crystal	symmetry	case	functional	result
TlCuZrS3	Cmcm	no spin	r²SCAN	calculated band gap 0.9 eV
Cs2ReI6	Fm-3m	-	r²SCAN+rVV10	enthalpy of formation -0.9 eV/atom
MgMnGe2O6	C2/c	-	r²SCAN+U	current spin polarization P (maximized over direction) 0.0 %; max. AM spin splitting 0.00 eV; average AM spin splitting 0.000 eV
Tl2CdSnS4	I-42m	-	HSE	calculated minimum vertical gap between the valence and conduction bands 1.54 eV